Calculated properties

[optB88-vdW] ordered InSb0.75P0.25 (P-43m): estimated Vickers hardness (empirical correlation) = 3.009 GPa, speed of sound (longitudinal, polycrystalline) = 3.614 km/s, vt (polycrystal) = 1.954 km/s, Debye temperature ΘD from the average sound velocity = 200.4 K